DFT results

Within HSE, Y3CuSnS7 [P63] is found to have a computed E_g^dir of 2.55 eV.